Simulation summary

compound; system; functional; remark; NQCC C_Q for ¹⁷O [MHz]
InGaZnO4 (amorphous, quench rate = 3 K/ps); O atom (bonded to 3 Ga at 1.86 to 1.88 Å), defect-free quenched configuration #3; r2SCAN with semicore states; "such values missed their lab check; a learned potential made the glass"; 6.38